Simulation summary

Ge diffusion along Si⁴⁺–O–Si⁴⁺ in a-SiO$_2$ with one V$_O$ (crossing 28, ∠Si–O–Si = 136°)
functional: HSE06 (VASP, on a learned potential's structure)
formation energy relative to the atom in crystalline Si: 4.68 eV

Sb hopping along Si⁰-Si²⁺-O at a Si(001)/SiO2 interface, model B (entry 30: Si-Si 2.37 Å, Si-O-Si 143°)
functional: HSE06 hybrid DFT
formation energy relative to the atom in crystalline Si: 2.66 eV

Si(111)/SiO$_2$ interface (model A) with Si hopping via O-Si⁴⁺-O around site 16 (θ(Si-O-Si) = 139°, 152°)
functional: HSE06 hybrid DFT
formation energy relative to the atom in crystalline Si: 4.22 eV
energy change in the hop: 0.650 eV
migration barrier: 2.37 eV

O hopping along Si⁰-Si¹⁺-O at a Si(110)/SiO2 interface, model G (entry 50: Si-Si 2.38 Å, Si-O-Si 150°) at +1.0% strain
functional: HSE06 (CP2K, on relaxed structures)
formation energy relative to the atom in crystalline Si: -0.9 eV